HISS predicts that the C–vacancy pair (V_Si–C_Si) in diamond cubic elemental silicon [Fd-3m, #227] (net magnetization 0 μB (q = 0), 1 μB (q = -1)) (remark: the spin is unsure; may be a broken-symmetry spin state; from an extrapolated curve; such barriers missed their lab check, and real ones can be far lower) has a classical electron capture barrier at charge 0 from the configuration coordinate diagram of 0.28 eV and a hole capture barrier Eb (classical, CCD, initial charge state q = -1) of 1.15 eV.
DD-r2SCAN gives Si on Hf's site in HfO2 [Pca21] (in its lowest form at each charge) (remark: the supercell may bias an open shell's anisotropy; not checked against measurements) a gradient of formation energy against tensile biaxial strain, (001) plane, charge +1, p-type limit (EF at VBM) of 41 meV/% and a strain coefficient of the formation energy for uniaxial stress along [100], tension positive, charge state q = +1, EF = VBM of -61 meV/%.
ωB97M-V//ωB97X-D3(BJ) gives the gas-phase dissociative electron attachment e⁻ + Zn(allyl)Cl → ZnCl⁻ + allyl (remark: not checked against measurements) a thermochemical threshold Eth(0 K) of 0.33 eV.
ωB97M-V/SMD//B3LYP-D4 with no outer waters gives the aqueous conversion of [La(C2H3O2)(H2O)8]²⁺ (tricapped trigonal prismatic, singlet, ligand bound by 1 carboxyl O) to [La(C2H3O2)(H2O)7]²⁺ (dodecahedral, singlet, ligand bound by 1 carboxyl O) (balanced by liquid water; ligand, in any protonation state: acetate) (remark: not checked against measurements) a ΔG° at 25 °C of 5.2 kJ mol⁻¹.
r2SCAN ΔSCF on r2SCAN+rVV10 geometries predicts that a C atom (in CH3; bonded to 3 H, and to Al and 2 Ni of the surface) of reacted ZnMe2 (split into CH3Zn (on Al and Ni) and CH3 (on Al and Ni)) on clean (110) surface of NiAl (areal coverage of 1.08 per square nanometer) (remark: not checked against measurements; other products may be lower) has a core-level C 1s binding-energy shift (relative to C bonded to 3 H and Zn in gaseous ZnMe2, after adding the adsorbate-free surface's work function) of -0.70 eV, an initial-state part of the C 1s shift (relative to C bonded to 3 H and Zn in gaseous ZnMe2, after adding the adsorbate-free surface's work function) of 2.36 eV and a final-state (screening) part of the C 1s shift (relative to C bonded to 3 H and Zn in gaseous ZnMe2, after adding the adsorbate-free surface's work function) of -3.06 eV.
r2SCAN-D4//ωB97X-D3(BJ) predicts that electron-impact dissociative attachment of SOF4 gas forming SF4 and O⁻ (remark: not checked against measurements) has a thermochemical threshold Eth(0 K) of 2.31 eV.
PBE0-D3(BJ) on r2SCAN+rVV10 geometries gives the reaction Ge-S + HF → Ge-F + H-S of one molecule with one Ge-S bond in amorphous GeS2 (at one 2.35 Å bond picked for a low transition state, with the attacked Ge bonded to 2 S, and the leaving S to 2 Ge at an angle of 83° to the bond) (remark: a learned potential made the glass) a calculated HOMO–LUMO gap at Γ of the initial molecule-free cell of 3.29 eV and a calculated band gap Eg of the simulation cell (Γ point, pre-reactive complex) of 3.38 eV.
r2SCAN-D4//ωB97X-D3(BJ) gives the O-loss channel forming RuO(OH)⁻ in DEA to gaseous RuO2(OH) (remark: not checked against measurements; a ground state's spin is unsure) a thermochemical threshold Eth(0 K) of 3.82 eV.
HSE06 gives Mg on Zn's site next to interstitial F in InGaZnO4 [P2/m] (Ga and Zn ordered in rows, charge 0, spin 1/2, about C1 symmetry, nucleus: Ga with 5 O at 1.88 to 2.12 Å, 3.55 Å from the atom with the most spin) (remark: a lower, rearranged state exists; the isotropic part lacks core polarization) a gallium-69 hyperfine parameter along the principal axis of weakest coupling of -29.8 MHz, an intermediate-magnitude principal value of the ⁶⁹Ga hyperfine tensor of -37.5 MHz and a largest-magnitude principal value of the ⁶⁹Ga hyperfine tensor of -38.7 MHz.
LDA on r2SCAN+rVV10 geometries gives (Si_Al, C_N) defect pair at the 180° domain wall parallel to (10-10) in hexagonal wurtzite AlN (IDB* (zigzag) domain wall, total defect charge q = 0, defect at x, y, z = (0.333, 0.667, 0) and (-0.333, 0.333, 0) in the non-polar parent phase cell, one per 93 Å² of wall area, no bowing or kinks during wall motion) (remark: not checked against measurements) a ΔE_barrier for the DW to pass the defect, overall, easier direction of 3.289 eV, a highest overall energy barrier for domain-wall motion past the defect in the harder direction of 3.344 eV and a pristine-wall migration barrier for the same area of wall of 2.976 eV.
CCSD(T)//PBE0-D3(BJ) predicts that the gas-phase reaction BBr3(SMe2) → BBr3 + Me2S has a bond-breaking enthalpy at 298 K of 82.0 kJ mol⁻¹.
PBEsol on r2SCAN geometries gives Cu interstitial in a-Si4O5N2 (defect charge +1, EF at mid-gap, mean over cells (lowest-energy site in each)) (remark: not checked against measurements; a learned potential made the glass) a heat of solution relative to bulk Cu of 1.41 eV and a dissolution energy with respect to a free Cu atom of -2.67 eV.
r2SCAN-D4//ωB97X-D3(BJ) gives gaseous Ge(OMe)2 (name: dimethoxogermanium) (remark: not checked against measurements) an IE_v of 9.41 eV, an adiabatic ionization energy (AIE) including structural rearrangement of the cation of 8.82 eV, an electron affinity E(optimized neutral) − E(optimized anion) of 0.35 eV and a vertical detachment energy of the anion of 0.91 eV.
scalar-relativistic r2SCAN gives an isolated pair of neutral F and Sr atoms (lowest electronic state found, the interaction energy over the bare nuclei's repulsion) (remark: not checked against measurements) a screening function φ(1.6 Å) of -0.000809 and a screening function φ(1.8 Å) of -0.00186.
CCSD(T)//ωB97X-D3(BJ) gives the gas-phase dissociation ZrCl2Br2 → ZrClBr2 + Cl (remark: not checked against measurements) a BDE at 0 K of 4.87 eV.
r2SCAN+rVV10 gives Cl2 adsorbed on hydroxylated hexagonal La2O3(0001), with 10.0 OH per nm² (coverage 0.83 per nm², intact) (remark: not checked against measurements; one of several forms of this termination; the surface is metastable, as it has a lower form; at best metastable, as a reacted form is lower in r2SCAN+rVV10; a bond of the surface opens) an adsorption energy (negative if bound) of -0.87 eV.
r2SCAN with semicore states predicts that a Ga atom (bonded to 4 O at 1.84 to 1.90 Å) in In-Ga-Zn oxide (amorphous, 1:4:1 metal atomic ratio) (pristine, quenched model 1) (remark: such values missed their lab check; a learned potential made the glass; the sign means little, as η is near 1) has a ⁷¹Ga quadrupole coupling constant (C_Q) of -16.8 MHz.
rev-vdW-DF2 gives cyclo[C(CH2CH3)(O)CCCHCH] adsorbed on Rh(211) (remark: this method missed its lab check) a formation energy relative to CH4(g), H2O(g) and H2(g) of 6.60 eV.
r2SCAN-D4//ωB97X-D3(BJ) predicts that the gas-phase dissociative ionization e⁻ + SH(OiPr) → SH + OiPr⁺ (rearranged) + 2 e⁻ (remark: not checked against measurements) has a thermochemical threshold Eth(0 K) of 8.08 eV.
RPBE//rev-vdW-DF2 gives the reaction Al(CH3)* + H* → Al* + CH4* on Al/Ir-terminated IrAl(110) (remark: this method puts whole depositions too far uphill) an energy of reaction with all species adsorbed separately of 0.89 eV.
PBEsol predicts that a Rh interstitial (Rh_i) in Rh2Si [Pnma, #62] (remark: the same calculation in r2SCAN missed its lab check on diffusion in compounds) has a migration barrier along the a axis of 0.53 eV, a Qa (E_f + Em), stoichiometric crystal at 300 °C of 4.85 eV, a migration energy along the b axis of 0.31 eV, an activation energy Q for diffusion ∥ b, defect formation energy plus migration barrier, stoichiometric compound at 300 °C of 4.63 eV, a migration energy along the c axis of 0.58 eV and a c-axis diffusion activation energy Q, E_f + Em, stoichiometric composition at 300 °C of 4.90 eV.
harmonic transition-state theory on r2SCAN+rVV10//rev-vdW-DF2 predicts that the reaction CH3C(CH)NH2* → CH3C(C)NH2* + H* on Co(0001) (remark: the same calculation in rev-vdW-DF2 missed its lab check on barriers) has a log10 of the forward rate constant in s⁻¹ at 200 °C of 7.1, a log10 of the forward rate constant in s⁻¹ at 300 °C of 8.2, a log10 of the forward rate constant in s⁻¹ at 400 °C of 9.0 and a log10 of the site-normalized backward rate constant in s⁻¹ at unit coverages, 300 °C of 8.1.
transition-state theory on rev-vdW-DF2//r2SCAN+rVV10 (no better than guessing on published processes) gives the initial uptake of tricarbonyl(2,3-dimethylbutadiene)ruthenium after the inhibitor aniline (100 Pa; a layer with a one-molecule gap in each cell wherever it stays) on uncovered Ru(0001) compared with a SiOCH surrogate, methylated amorphous SiO2 carrying 2.8 Si-bound CH3 and 1.4 OH per nm² (at 10 Pa precursor) (remark: this method missed its lab check on sticking probabilities; first steps on ideal surfaces, not a film's selectivity; one patch of a glass that a learned potential made; the limits are for a further step that takes 1 s or no time; the slab may have a lower form; this approach missed its lab check on selectivity; uptake on Ru(0001) may be too high; uptake on SiOCH is rough) a lower bound on log10(r_uptake on Ru(0001) / r_uptake on SiOCH) at 250 °C of 12.6, a lower bound on log10(r_uptake on Ru(0001) / r_uptake on SiOCH) at 350 °C of 11.6, an upper bound on log10 of the uptake-rate ratio, Ru(0001) to SiOCH, at 250 °C of 15.0 and an upper bound on log10 of the uptake-rate ratio, Ru(0001) to SiOCH, at 350 °C of 14.0.
a collision-limit estimate on PBE0-D3(BJ) with Lindemann falloff predicts that the gas-phase reaction Al(N(CH3)2)F2 → Al(N(CH3)2)F + F (remark: not checked against measurements) has a log10 of the upper limit to the rate constant in s⁻¹ at 300 °C in 100 Pa of N2 of -39.7.